Computed values

With r²SCAN, we obtain for Al4GaInPd4 (C2/m, No. 12) a smallest first-neighbour distance of gallium of 2.544 Å and a maximum first-shell Ga–neighbour separation r_max of 2.600 Å.
Calculations on AlGa3PSb3 (Cm, No. 8) with r²SCAN yield a smallest first-neighbour distance of gallium of 2.376 Å and a maximum first-shell Ga–neighbour separation r_max of 2.694 Å.
With HSE06, we obtain for ordered Sc0.5Ga0.5N (P2/m, No. 10) a smallest first-neighbour distance of gallium of 2.115 Å and a maximum first-shell Ga–neighbour separation r_max of 2.211 Å.
Calculations on Ga2HgS2Se2 (C2, No. 5) (at 3 GPa) with r²SCAN (remark: doubtful: two programs disagree under PBEsol) yield a smallest first-neighbour distance of gallium of 2.269 Å.
Calculations on Ga4Ca2Sr (Immm, No. 71) (+2.4% biaxial strain in the (001) plane) with r²SCAN (remark: doubtful: the k-mesh, or the interpolation on it, may be too coarse) yield a smallest first-neighbour distance of gallium of 2.527 Å.
Calculations on Ga3AgSc2 (Pmm2, No. 25) (at 16 GPa) with r²SCAN (remark: doubtful: two programs disagree under PBEsol) yield a smallest first-neighbour distance of gallium of 2.423 Å and a maximum first-shell Ga–neighbour separation r_max of 2.475 Å.
Calculations on GaInSSe (Cm, No. 8) with r2SCAN+D3(BJ) yield a smallest first-neighbour distance of gallium of 2.375 Å and a maximum first-shell Ga–neighbour separation r_max of 2.621 Å.
Calculations on ordered Ga0.5Al0.5P (C2/m, No. 12) with r²SCAN yield a smallest first-neighbour distance of gallium of 2.389 Å and a maximum first-shell Ga–neighbour separation r_max of 2.514 Å.